DFT results

Task: estimate the r2SCAN+rVV10, for the best-conducting or the mean polarisation result for Zr2S in P-3m1 (remark: above a zero of ε1 at 1.82 eV that is too damped to count).
Answer: lowest plasmon energy (best-conducting or mean polarization) 15.42 eV

Q: What does PBEsol, for the best-conducting or the mean polarisation give for FeNiP2 in No. 11 (wavelength: 633, thickness: 10) (remark: above a zero of ε1 at 1.05 eV that is too damped to count)?
A: The lowest plasmon energy (best-conducting or mean polarization) is 22.20 eV.

Task: estimate the r2SCAN, for the best-conducting or the mean polarisation result for MgZr2S3 in No. 164 (remark: above a zero of ε1 at 2.98 eV that is too damped to count).
Answer: lowest plasmon energy (best-conducting or mean polarization) 20.06 eV

Q: What does r2SCAN+rVV10, for the best-conducting or the mean polarisation give for Ba2SbF2 in No. 139?
A: The lowest plasmon energy (best-conducting or mean polarization) is 2.13 eV.

Q: What does r2SCAN, for the best-conducting or the mean polarisation give for LiAcBi2Te in No. 129 (wavelength: 633, thickness: 10)?
A: The lowest plasmon energy (best-conducting or mean polarization) is 14.22 eV.

Q: What does r2SCAN, for the best-conducting or the mean polarisation give for SrCuZn in No. 62?
A: The lowest plasmon energy (best-conducting or mean polarization) is 7.34 eV.

Task: estimate the r2SCAN+rVV10, for the best-conducting or the mean polarisation result for Cs2BiSe6 in No. 148 (remark: above a zero of ε1 at 1.12 eV that is too damped to count).
Answer: lowest plasmon energy (best-conducting or mean polarization) 11.22 eV

Q: What does PBEsol, for the best-conducting or the mean polarisation give for LiGe in No. 123 (wavelength: 633, thickness: 10)?
A: The lowest plasmon energy (best-conducting or mean polarization) is 14.77 eV.

Q: What does r2SCAN+rVV10, for the best-conducting or the mean polarisation give for Ba3Ca2Au2Te2 in R-3m?
A: The lowest plasmon energy (best-conducting or mean polarization) is 2.23 eV.

Task: estimate the r2SCAN, for the best-conducting or the mean polarisation result for Ca3MgPd in No. 221.
Answer: lowest plasmon energy (best-conducting or mean polarization) 5.98 eV

Task: estimate the r2SCAN+rVV10, for the best-conducting or the mean polarisation result for GaSi2N2 in No. 164.
Answer: lowest plasmon energy (best-conducting or mean polarization) 3.17 eV

Task: estimate the r2SCAN, for the best-conducting or the mean polarisation result for BaGeSiH in No. 129 (wavelength: 633, thickness: 10).
Answer: lowest plasmon energy (best-conducting or mean polarization) 11.59 eV